Li5Mn4O10 (space group P1) by r2SCAN+U => density 4.11 g cm⁻³, decomposition energy (negative if stable) 47 meV/atom
Ca2(CN2)I2 (space group C2/m) by HSE => calculated band gap E_g 5.0 eV